Computed values

Mg2Sc2Li (I4/mmm); GGA-PBEsol; density 2.226 g/cm3; average nearest-neighbor distance 2.987 angstrom; lattice parameter along the a axis 3.404 angstrom; unit-cell edge length c 18.73 angstrom; mean Li-site bond distance (CN = 8) 2.929 angstrom